Computed values

VSbF2 (No. 12); r2SCAN+U+rVV10; V–F nearest-neighbor distance 2.07 Å; first-neighbor distance r(Sb–Sb) 3.15 Å
KRuP (No. 129); r2SCAN+rVV10; Ru–P nearest-neighbor distance 2.31 Å; K–P nearest-neighbor distance 3.32 Å
CsCuAs (No. 12); r2SCAN+rVV10; Cu–As nearest-neighbor distance 2.31 Å; Cs–Cu nearest-neighbor distance 3.51 Å
V2Ru3Pd3 (No. 47); DFT-r2SCAN; V–Ru nearest-neighbor distance 2.61 Å; Ru–Pd nearest-neighbor distance 2.65 Å; first-neighbor distance r(Pd–Pd) 2.66 Å